Task: estimate the LAK on r2SCAN geometries result for a Ga atom (bonded to 4 O; 3.53 Å from the defect) at an O vacancy (charge +2; the missing O was bonded to 3 In and 1 Zn; nearest metals In at 2.2 Å, In at 2.4 Å, In at 2.8 Å, In at 3.3 Å and Zn at 3.5 Å) in low-density a-InGaZnO₄ (ρ = 5.53 g/cm³) (remark: such values missed their lab check; a learned potential made the glass; includes a lasting rearrangement of the glass).
Answer: ⁷¹Ga quadrupolar coupling constant C_Q -14.1 MHz